First-principles data

Si dangling bond (Si_3≡Si•) with added S near the HfO2/Si(001) interface, 0.6 Å deep in Si, interface 1, top HfO2/Si(001) interface
functional: DFT-r2SCAN
remark: one site in one model; a nearby site is lower; a lower state of another sort isn't counted; the site was built around H, so may be tight; a lower structure may be missing; the passivant also bonds to other atoms; includes a wider rearrangement of the stack; not checked against measurements
binding energy of S relative to a free S atom (positive if bound), charge state +1 before and after binding: 3.67 eV